DFT results

[HSE06 hybrid DFT] Ge4Se3S (No. 2), Se-site Sn (SnSe), atomically ordered alloy, substitution at the 2i Wyckoff site, 3 neighbouring Ge atoms, average site–Ge distance 2.57 Å: nearest-neighbor Sn-Ge distance (charge state +4) = 2.71 angstrom, displacement of Sn from the lattice site in charge state +4 = 1.76 angstrom, nearest-neighbor Sn-Ge distance (charge state +2) = 2.67 angstrom, displacement of Sn from the lattice site in charge state +2 = 0.70 angstrom, nearest-neighbor Sn-Ge distance (charge state 0) = 2.69 angstrom, displacement of Sn from the lattice site in charge state 0 = 0.17 angstrom